r²SCAN gives monoclinic TaV3Ga2 (No. 12) an occupation n_4p per Ga atom of 2.5 and a Ga 4p-band center vs. E_F (occupied states) of -3.19 eV.
r²SCAN predicts that tetragonal HfPdAs2 (No. 129) has an occupation n_4p per As atom of 3.5 and an As 4p-band center vs. E_F (occupied states) of -4.12 eV.
r²SCAN predicts that tetragonal K2TlGaO4 (No. 82) has an occupation n_4s per Ga atom of 0.5, a Ga 4s-band center vs. VBM (occupied states) of -4.63 eV, an occupation n_4p per Ga atom of 0.8, a Ga 4p-band center vs. VBM (occupied states) of -2.45 eV, an occupation n_2p per O atom of 5.0 and an O 2p-band center vs. VBM (occupied states) of -1.44 eV.
r²SCAN predicts that CoAlSi (F-43m) has an occupation n_3d per Co atom of 8.1, a Co 3d-band center vs. E_F (occupied states) of -1.81 eV, an occupation n_3p per Al atom of 2.0, an Al 3p-band center vs. E_F (occupied states) of -4.47 eV, an occupation n_3p per Si atom of 2.8 and a Si 3p-band center vs. E_F (occupied states) of -3.91 eV.
r²SCAN predicts that orthorhombic V2FeGe (No. 40) has an occupation n_4p per Ge atom of 3.3 and a Ge 4p-band center vs. E_F (occupied states) of -4.18 eV.
r2SCAN+rVV10 predicts that Sr2CeHfAs4 (P2/m) has an occupation n_5d per Ce atom of 2.3, an occupation n_4f per Ce atom of 1.0, a Ce 4f-band center vs. VBM (occupied states) of -0.76 eV, an occupation n_5d per Hf atom of 2.7, an occupation n_4s per As atom of 1.6 and an As 4s-band center vs. VBM (occupied states) of -9.88 eV.
r²SCAN gives tetragonal Ti5Al2Sn (No. 139) an occupation n_5p per Sn atom of 3.2 and a Sn 5p-band center vs. E_F (occupied states) of -3.16 eV.
r²SCAN gives BaTc2O8 (C2/m) an occupation n_5p per Ba atom of 5.9, a Ba 5p-band center vs. VBM (occupied states) of -9.77 eV, an occupation n_4d per Tc atom of 4.2, a Tc 4d-band center vs. VBM (occupied states) of -4.17 eV, an occupation n_2p per O atom of 4.7 and an O 2p-band center vs. VBM (occupied states) of -1.80 eV.
r²SCAN predicts that tetragonal LaNiRhSnP (No. 129) has an occupation n_4d per Rh atom of 8.3, a Rh 4d-band center vs. E_F (occupied states) of -3.11 eV, an occupation n_5s per Sn atom of 1.3, a Sn 5s-band center vs. E_F (occupied states) of -8.11 eV, an occupation n_5p per Sn atom of 2.9 and a Sn 5p-band center vs. E_F (occupied states) of -3.73 eV.
r²SCAN predicts that orthorhombic Sc2CoNiIn4 (No. 38) has an occupation n_5s per In atom of 1.1, an In 5s-band center vs. E_F (occupied states) of -6.10 eV, an occupation n_5p per In atom of 2.4 and an In 5p-band center vs. E_F (occupied states) of -3.08 eV.
r²SCAN gives CoPd3As2 (Ibam) an occupation n_4p per As atom of 3.5 and an As 4p-band center vs. E_F (occupied states) of -5.20 eV.
r²SCAN gives hexagonal CaNi4Zn (No. 187) an occupation n_3d per Ni atom of 9.0, a Ni 3d-band center vs. E_F (occupied states) of -1.76 eV, an occupation n_3d per Zn atom of 10 and a Zn 3d-band center vs. E_F (occupied states) of -7.43 eV.
r²SCAN predicts that tetragonal ZrNiRhSi2 (No. 119) has an occupation n_3p per Si atom of 3.0 and a Si 3p-band center vs. E_F (occupied states) of -4.34 eV.
r2SCAN+rVV10 predicts that tetragonal AgAuAl2Te4 (No. 82) has an occupation n_4d per Ag atom of 9.9, an Ag 4d-band center vs. VBM (occupied states) of -3.96 eV, an occupation n_5d per Au atom of 9.8, an Au 5d-band center vs. VBM (occupied states) of -3.57 eV, an occupation n_3p per Al atom of 1.8 and an occupation n_5s per Te atom of 1.7.
r2SCAN+rVV10 gives rhombohedral Cr2Ta2O11 (No. 166) an occupation n_3d per Cr atom of 3.9, a Cr 3d-band center vs. VBM (occupied states) of -3.90 eV, an occupation n_5d per Ta atom of 2.3, a Ta 5d-band center vs. VBM (occupied states) of -3.79 eV, an occupation n_2p per O atom of 4.7 and an O 2p-band center vs. VBM (occupied states) of -2.41 eV.
r2SCAN+U predicts that NiFe2(PO4)2 (P21) has an occupation n_2p per O atom of 5.1 and an O 2p-band center vs. VBM (occupied states) of -4.76 eV.
r2SCAN+rVV10 predicts that rhombohedral K4Pu3TiTe8 (No. 166) has an occupation n_3p per K atom of 6.0, a K 3p-band center vs. VBM (occupied states) of -14.34 eV, an occupation n_6d per Pu atom of 2.1, an occupation n_5f per Pu atom of 5.4, a Pu 5f-band center vs. VBM (occupied states) of -0.87 eV and an occupation n_3d per Ti atom of 2.6.
r²SCAN gives monoclinic PdAu3Ga2 (No. 12) an occupation n_4p per Ga atom of 2.2 and a Ga 4p-band center vs. E_F (occupied states) of -4.28 eV.
r2SCAN+U gives cubic Rb2CaNiF6 (No. 225) an occupation n_4p per Rb atom of 6.0, a Rb 4p-band center vs. VBM (occupied states) of -8.02 eV, an occupation n_3d per Ni atom of 8.1, a Ni 3d-band center vs. VBM (occupied states) of -1.34 eV, an occupation n_2p per F atom of 5.8 and a F 2p-band center vs. VBM (occupied states) of -2.31 eV.
r²SCAN gives tetragonal La2Au3Sn6 (No. 107) an occupation n_5s per Sn atom of 1.5, a Sn 5s-band center vs. E_F (occupied states) of -7.35 eV, an occupation n_5p per Sn atom of 2.7 and a Sn 5p-band center vs. E_F (occupied states) of -2.91 eV.
r²SCAN predicts that orthorhombic LaRuZn4 (No. 51) has an occupation n_5d per La atom of 2.8, a La 5d-band center vs. E_F (occupied states) of -2.29 eV, an occupation n_4f per La atom of 0.3, a La 4f-band center vs. E_F (occupied states) of -1.61 eV, an occupation n_4d per Ru atom of 7.9 and a Ru 4d-band center vs. E_F (occupied states) of -2.21 eV.
r²SCAN gives Ca2Cu4GaGe3 (P-4m2) an occupation n_4s per Ge atom of 1.6, a Ge 4s-band center vs. E_F (occupied states) of -8.69 eV, an occupation n_4p per Ge atom of 3.5 and a Ge 4p-band center vs. E_F (occupied states) of -2.93 eV.
r²SCAN predicts that tetragonal La2MnCuAs2O2 (No. 115) has an occupation n_3d per Cu atom of 9.7, a Cu 3d-band center vs. E_F (occupied states) of -2.94 eV, an occupation n_4s per As atom of 1.7, an As 4s-band center vs. E_F (occupied states) of -11.09 eV, an occupation n_4p per As atom of 4.1 and an As 4p-band center vs. E_F (occupied states) of -2.91 eV.
r²SCAN gives Nb2Mn3Pt (R-3m) an occupation n_4d per Nb atom of 4.4, a Nb 4d-band center vs. E_F (occupied states) of -1.91 eV, an occupation n_3d per Mn atom of 5.6, a Mn 3d-band center vs. E_F (occupied states) of -2.93 eV, an occupation n_5d per Pt atom of 8.8 and a Pt 5d-band center vs. E_F (occupied states) of -4.62 eV.